compound; space group; case; theory; remark; result
L10 NiFe; -; point defect Ge_Ni, 6.25% Ge substitution; GGA-PBEsol; -; "near-Fermi-level density of states (DOS, window half-width ≈ 0.4 eV) 0.831 states/eV per atom; DOS spin polarization near E_F -25.46 %; net spin magnetisation per cell 48.79 μB; max. atomic spin moment m_s 2.556 μB"
TiRhCo2; P4/mmm, No. 123; neutral point defect Ti_Rh, 32-atom supercell; r2SCAN+rVV10; -; near-Fermi-level density of states (DOS, window half-width ≈ 0.4 eV) 1.075 states/eV per atom
Sr3PdP4; Immm, No. 71; (100) surface, 11.5-Å-thick slab; r²SCAN; -; WF 3.48 eV
BSi2P; I-42d, No. 122; (110) surface, 12.3-Å-thick slab; r2SCAN+D4; -; theoretical E_g 0.00 eV
Pb4CdSeS2Te2; C2/m, No. 12; -; SevenNet-0 (machine-learned potential); -; B_0 41 GPa
Ti5Al2C3; R-3m, No. 166; point defect Mg_Al, 1 in every 8 substituted; HISS; -; near-Fermi-level density of states (DOS, window half-width ≈ 0.4 eV) 0.247 states/eV per atom
Ba4SnP; P4/mmm, No. 123; neutral point defect V_Sn, 24 atoms per supercell, pure elements as reference; r2SCAN+SOC; doubtful: it includes the strain energy of another functional's geometry; formation energy E_f 2.90 eV
Hf4MnRh3; P4/mmm, No. 123; point defect Pt_Rh (next to 8 Hf and 6 Rh), 1 in every 12 substituted; rVV10; -; near-Fermi-level density of states (DOS, window half-width ≈ 0.4 eV) 0.728 states/eV per atom
Cu2HgGeS3Se; Cm; (010) surface, 11.7 Å film; HSE; -; E_surf 0.40 J m⁻²
VMo4; R-3m, No. 166; point defect Nb_V, 1 in every 7 substituted; r²SCAN; -; near-Fermi-level density of states (DOS, window half-width ≈ 0.4 eV) 0.524 states/eV per atom
Ca4Pt3; R-3m, No. 166; neutral point defect Pt_i, in the platinum-rich limit, using a cell of 28 atoms; r2SCAN+SOC; doubtful: it includes the strain energy of another functional's geometry; formation energy E_f -0.92 eV
chalcopyrite BeSiAs2; I-42d; -; GGA-PBEsol; -; "modulus of rigidity (Hill average) 57.92 GPa; VRH Young's modulus 140.7 GPa; elastic stiffness constant C11 138.5 GPa; elastic stiffness constant C12 53.71 GPa; elastic stiffness constant C13 53.64 GPa; elastic stiffness constant C33 140.9 GPa"
NbCo5; C2/c, No. 15; -; GGA-PBEsol; -; "near-Fermi-level density of states (DOS, window half-width ≈ 0.4 eV) 1.237 states/eV per atom; DOS spin polarization near E_F -33.95 %; max. atomic spin moment m_s 1.138 μB"
BaAu2AlSn; P4/nmm, No. 129; neutral point defect Sn_Au (9-fold site), 30 atoms per supercell, pure elements as reference; r2SCAN+SOC; doubtful: it includes the strain energy of another functional's geometry; formation energy E_f 0.84 eV
triclinic RhBi2; -; (110) surface, 9.7-Å-thick slab; MVS; -; near-Fermi-level density of states (DOS, window half-width ≈ 0.2 eV) 0.336 states/eV per atom
A-site-ordered perovskite YMn3Al4O12; -; -; mTASK; not the ground state; net spin moment 0.60 μB per atom